Calculated properties

formula; space group; system; theory; E_vac − E_CBM [eV]
F6 In1 Mo1 Zn1; P312; (11-20) slab, thickness t = 5.5 Å; PBEsol; 3.52
As2 Ga1 In1; -; slab model of the (110) surface, thickness: approx. 8 Å; PBEsol; 3.94
Ca2 Cd1 I6; P-31m; free-standing 2D crystal, number of layers: 1; LDA; 4.01
Cd2 Mg2 S3 Te1; P3m1; (11-20) slab, thickness t = 4.2 Å; sX-LDA; 3.47